DFT results

Rb2RuO2Cl4 in I4/mmm, no. 139 was studied in r²SCAN (remark: doubtful: two programs disagree under PBEsol), where its lowest optical phonon frequency at Γ (imaginary shown as negative) equals -128.4 cm⁻¹.

Within HSE03, ordered Ga0.4Al0.6As in Cm, no. 8 is found to have a mean atomic volume of 23 Å³/atom.

SrCoO6Br in P312 (-0.5% uniaxial strain along [0001]) was studied in HSE06+BSE, where its ground-state direct-exciton binding energy equals 1.075 eV and its excitation energy of the lowest-lying bright excitonic state equals 2.252 eV.

Within AM05, SrCaSb4 in P-1 (+0.5% biaxial strain in the (001) plane) (remark: doubtful) is found to have an electronic density of states near the Fermi level (within about 0.4 eV) of 0.322 states/eV per atom.